CaHgSn$_{2}$O$_{6}$ in Pmn2$_{1}$ | HSE06 with spin-orbit coupling | difference between the direct and fundamental band gaps (HSE06+SOC): 0.04 eV | spin–orbit lowering of the HSE06 gap E$_{g}$: 0.05 eV
HgMo$_{3}$Te$_{2}$Se$_{4}$ in P$\bar{6}$m2 | HSE06 with spin-orbit coupling | difference between the direct and fundamental band gaps (HSE06+SOC): 0.47 eV | spin–orbit lowering of the HSE06 gap E$_{g}$: 0.02 eV
Cu3PSe3S in Pmn21 | HSE06 with spin-orbit coupling | difference between the direct and fundamental band gaps (HSE06+SOC): 0.01 eV | spin–orbit lowering of the HSE06 gap E$_{g}$: 0.02 eV
KCu$_{3}$S$_{2}$ in C2/m | HSE06 with spin-orbit coupling | difference between the direct and fundamental band gaps (HSE06+SOC): 0.09 eV | spin–orbit lowering of the HSE06 gap E$_{g}$: 0.00 eV